Task: estimate the HISS result for an O vacancy near the interface of Al2O3 on As-terminated In0.5Ga0.5As(001) (1.8 Å into the amorphous Al2O3 from interface 1, the upper As-terminated (001) face of In0.5Ga0.5As against Al2O3) (remark: one site in one model; one charge is only metastable; the glass itself may hold the carrier; the same calculation in HSE06 missed its lab check).
Answer: ε(0/-1) − E_VBM, In₀.₅Ga₀.₅As 1.46 eV, ε(0/-2) − E_VBM, In₀.₅Ga₀.₅As 1.27 eV and ε(-1/-2) − E_VBM, In₀.₅Ga₀.₅As 1.07 eV

Task: estimate the HISS result for a missing indium atom near the interface of In₀.₅Ga₀.₅As coherently grown on InP(001) (2.2 Å into the In0.5Ga0.5As from interface 1, at a site bonded to 4 As) (remark: one site in one model; one charge is only metastable; the defect moves or rebonds away from this site; the same calculation in HSE06 missed its lab check).
Answer: ε(+2/+1) − E_VBM, In₀.₅Ga₀.₅As -0.22 eV